10H-SiC (P3m1, #156), +1.2% (0001) biaxial strain; GFN1-xTB (tight binding); strain-induced change in total energy: 4.887 meV/atom; mean in-plane stress σ∥ (positive = tensile): 5.665 GPa
monoclinic ordered InP₀.₆₂₅As₀.₃₇₅ (Pm, #6), +2.4% strain along the [100] axis, no transverse cell relaxation; PET-OMAD-S (machine-learned potential); strain-induced change in total energy: 5.339 meV/atom; uniaxial stress (tension positive): 2.630 GPa
tetragonal GeSi₂ (I4̄m2, #119), +1% uniaxial deformation along [001]; Tersoff (force field); strain-induced change in total energy: 0.662 meV/atom; uniaxial stress (tension positive): 1.024 GPa
monoclinic ordered Mg₀.₂₅Zn₀.₇₅O (Pm, #6), +1.5% shear deformation between [100] and [001]; PET-MAD-S 1.6 (machine-learned potential); strain-induced change in total energy: 0.445 meV/atom; σ_shear: 0.699 GPa
B2 MgTl (Pm-3m), -0.75% biaxial strain in the (001) plane; DFT-PBEsol (remark: doubtful); strain-induced change in total energy: 0.597 meV/atom
Hf3SnSe2S6, sheet, +1.5% biaxial strain in its plane; MACE-MPA-0+D3(BJ) (machine-learned potential); strain-induced change in total energy: 4.623 meV/atom; average in-plane stress (tensile positive): 1.192 N/m
α-Si3N4 (P31c), -2.4% biaxial strain in the (10-10) plane; GFN1-xTB (tight binding); strain-induced change in total energy: 14.61 meV/atom; mean in-plane stress σ∥ (positive = tensile): -8.709 GPa
tetragonal Fe₂Co₃Cu₃ (P4mm, #99), +3.6% (001) biaxial strain; EAM (force field); strain-induced change in total energy: 5.261 meV/atom; mean in-plane stress σ∥ (positive = tensile): 1.599 GPa
CuAu-type CuInSe₂, -1% (001) biaxial strain; DFT-r2SCAN; strain-induced change in total energy: 1.018 meV/atom; mean in-plane stress σ∥ (positive = tensile): -0.646 GPa
orthorhombic MgCdHF₃ (Cmcm, #63), +1% (001) biaxial strain; DFT-PBEsol; strain-induced change in total energy: 0.770 meV/atom; mean in-plane stress σ∥ (positive = tensile): 1.034 GPa
trechmannite (AgAsS₂), (0001) in-plane biaxial strain of +2%, no out-of-plane cell relaxation; DFT-PBEsol; strain-induced change in total energy: 5.062 meV/atom; mean in-plane stress σ∥ (positive = tensile): 1.989 GPa
tetragonal Co₂NiSi₆ (I4/mmm, #139), -2% uniaxial deformation along [110]; GFN1-xTB (tight binding); strain-induced change in total energy: 0.589 meV/atom; uniaxial stress (tension positive): -1.096 GPa
tetragonal Ba₂ZrTiO₆ (P4/mmm, #123), +1% strain along the [001] axis, no transverse cell relaxation; MACE-MPA-0 (machine-learned potential); strain-induced change in total energy: 1.229 meV/atom; uniaxial stress (tension positive): 2.706 GPa
orthorhombic ordered CdS₀.₅Se₀.₅ (Pmn2₁, #31), +1.2% shear deformation between [100] and [010]; PET-MAD-S 1.6 (machine-learned potential); strain-induced change in total energy: 0.196 meV/atom; σ_shear: 0.188 GPa
trigonal MgZn₃S₃Te (P3m1, #156), -1.5% uniaxial deformation along [112̄0]; DFT-PBEsol; strain-induced change in total energy: 1.172 meV/atom; uniaxial stress (tension positive): -1.137 GPa
YInN2 (C2/m), -1% uniaxial strain along [100]; DFT-PBEsol; strain-induced change in total energy: 1.200 meV/atom; uniaxial stress (tension positive): -2.734 GPa
monoclinic HfSSe (C2/m, #12), +2.4% shear deformation between [010] and [100]; PET-OMat-S+D3(BJ) (machine-learned potential); strain-induced change in total energy: 0.782 meV/atom; σ_shear: 0.442 GPa
NaNO2 (Imm2), +1.6% uniaxial strain along [001], other dimensions held; BLYP+D3(BJ); strain-induced change in total energy: 0.820 meV/atom; uniaxial stress (tension positive): 1.267 GPa
trigonal NbMoSe₃S (P3m1, #156), (0001) in-plane biaxial strain of +3%, no out-of-plane cell relaxation; DFT (LDA) (remark: doubtful: it includes the strain energy of another functional's geometry); strain-induced change in total energy: 40.37 meV/atom
hexagonal SnWTe₄ (P6̄m2, #187), -1.5% (0001) biaxial strain; rev-vdW-DF2 (remark: doubtful); strain-induced change in total energy: 4.216 meV/atom
orthorhombic YCuOS (Pmm2, #25), (001) in-plane biaxial strain of +2.4%, no out-of-plane cell relaxation; MACE-MPA-0 (machine-learned potential); strain-induced change in total energy: 14.82 meV/atom; mean in-plane stress σ∥ (positive = tensile): 5.479 GPa
trigonal Co₂PdPtNi₂ (P3m1, #156), -0.8% uniaxial deformation along [0001]; EAM (force field); strain-induced change in total energy: 0.519 meV/atom; uniaxial stress (tension positive): -1.690 GPa
tetragonal KMnP (P4/nmm, #129), -1.5% (001) biaxial strain; PET-OMat-S (machine-learned potential) (remark: not the ground state); strain-induced change in total energy: 2.049 meV/atom; mean in-plane stress σ∥ (positive = tensile): -0.824 GPa
trigonal Si₂CGe (P3m1, #156), (112̄0) in-plane biaxial strain of +1.6%, no out-of-plane cell relaxation; PET-OMat-S (machine-learned potential); strain-induced change in total energy: 6.783 meV/atom; mean in-plane stress σ∥ (positive = tensile): 4.225 GPa